First-principles data

We ran RPBE on P solute atom at the [001] symmetric tilt Σ5 (310) grain boundary in face-centred cubic Ir (one solute atom per 0.94 nm²) (remark: the same calculation in r2SCAN missed its lab check) and found that its lowest segregation energy, referenced to a substitutional site in bulk Ir (negative values favour segregation) is -2.15 eV.